Calculated properties

MgCu7 (Fm-3m) by r2SCAN → colour CIELAB (L*) 87, colour CIELAB (a*) 0.00, colour CIELAB (b*) 17, colour CIELAB (C*) 17
hafnium gallium arsenide Hf2GaAs3 (#115) by r2SCAN → colour CIELAB (L*) 70, colour CIELAB (a*) 2, colour CIELAB (b*) -5, colour CIELAB (C*) 6